First-principles data

compound & symmetry & system & theory & remark & result \\
\hline
La₆ZnAlC₂ & P4/mmm & lattice parameters set to La₆ZnInC₂ values & PBEsol & - & DOS within ~0.2 eV of EF 1.054 states/eV per atom \\
MgSiSb₂ & R3m & - & optB88-vdW & - & DOS within ~0.2 eV of EF 0.320 states/eV per atom; average vF 3.607 10⁵ m/s \\
WAlN₂ & P3m1 & - & r²SCAN & - & DOS within ~0.2 eV of EF 0.654 states/eV per atom; average vF 2.395 10⁵ m/s \\
PbGeCTe & - & two-dimensional (2D) nanosheet & LDA & - & DOS within ~0.2 eV of EF 0.206 states/eV per atom \\
CoPtNi₂Si₄ & Pm & [001] axis strained uniaxially by -2% & optB88-vdW & - & DOS within ~0.2 eV of EF 0.279 states/eV per atom \\
erbium monosulfide (ErS) & F-43m & biaxially strained by -1.5% in the (001) plane & PBE & - & DOS within ~0.2 eV of EF 2.748 states/eV per atom; average vF 0.679 10⁵ m/s; spin polarization around the Fermi energy -77.20 %; max. atomic spin moment ms 2.300 μ_B; strain energy -12.51 meV per atom; average in-plane stress (tensile positive) -0.618 GPa \\
Ru₄Ir & P-3m1 & - & PBE & - & DOS within ~0.2 eV of EF 0.840 states/eV per atom \\
CoNi₃Ge₂Si₂ & Pm & [010] axis strained uniaxially by -1.5% & PBEsol & - & DOS within ~0.2 eV of EF 0.292 states/eV per atom; strain energy 0.349 meV per atom; uniaxial stress (+ tensile, − compressive) -0.513 GPa \\
W3TiSi5 & Cm & - & r²SCAN & - & DOS within ~0.2 eV of EF 0.185 states/eV per atom \\
CoAu₂InSb & P3m1 & - & WC & - & DOS within ~0.2 eV of EF 1.075 states/eV per atom; spin polarization around the Fermi energy -64.49 %; max. atomic spin moment ms 1.620 μ_B \\
NiSi2 & Fm-3m & - & r²SCAN & - & DOS within ~0.2 eV of EF 0.273 states/eV per atom; average vF 6.667 10⁵ m/s \\
ZnGa₂PbO₆ & P-6m2 & - & r²SCAN & doubtful & DOS within ~0.2 eV of EF 0.125 states/eV per atom \\
Sr2MnCoO6 & P4/mmm & - & WC & - & DOS within ~0.2 eV of EF 0.603 states/eV per atom; spin polarization around the Fermi energy -0.59 %; max. atomic spin moment ms 2.456 μ_B \\
Hf2Ag & I4/mmm & - & LDA & - & DOS within ~0.2 eV of EF 0.421 states/eV per atom; average vF 4.843 10⁵ m/s \\
TaNb₃C₄ & C2/m & under 1.5 GPa & PW91 & - & DOS within ~0.2 eV of EF 0.364 states/eV per atom \\
CsWN₂F & P4/mmm & - & LDA & - & DOS within ~0.2 eV of EF 0.393 states/eV per atom \\
CoZnOTe & R3m & +0.5% biaxial strain in the (0001) plane & PBE & - & DOS within ~0.2 eV of EF 0.528 states/eV per atom; average vF 2.286 10⁵ m/s; strain energy 0.364 meV per atom; average in-plane stress (tensile positive) 0.732 GPa \\
HfAgGe & P-62m & under 2 GPa & LAK & - & DOS within ~0.2 eV of EF 0.659 states/eV per atom \\
MnSnO3 & R3c & +2% biaxial strain in the (0001) plane & PBEsol & doubtful & DOS within ~0.2 eV of EF 0.083 states/eV per atom \\
moncheite (platinum ditelluride) & - & - & PBEsol & - & DOS within ~0.2 eV of EF 0.430 states/eV per atom \\
Pt₅RuGe₂Si & Pm & - & PBE & - & DOS within ~0.2 eV of EF 0.544 states/eV per atom \\
TiNbCo₄Al₂ & Pmm2 & - & PBEsol & - & DOS within ~0.2 eV of EF 0.934 states/eV per atom \\
Cu & Fm-3m & at 8 GPa & LDA & - & DOS within ~0.2 eV of EF 0.288 states/eV per atom; average vF 11.12 10⁵ m/s \\
YZnIn & Imma & - & PBEsol & - & DOS within ~0.2 eV of EF 0.822 states/eV per atom \\